DFT results

compound	space group	theory	absorption cross section per unit volume of a small sphere in water from 400 to 700 nm [μm²/μm³]	absorption cross section per unit volume of a small sphere in water from 700 to 1350 nm [μm²/μm³]
DyMg	No. 221	DFT-r2SCAN	18	5.6
Y2ScRh4Ge3	No. 115	DFT-r2SCAN	15	6.7
Ca2Pt3AuGe4	No. 115	DFT-r2SCAN	29	4.9
La5PdGa2	No. 55	DFT-r2SCAN	22	5.2
Sc2Pt9Ag	P4/mmm	DFT-r2SCAN	11	5.1
LaY2AlO	No. 123	DFT-r2SCAN	21	4.3
TaFe4Ru	No. 216	DFT-r2SCAN	11	3.7
PdPt3In2Te6	No. 164	r2SCAN+rVV10	14	4.8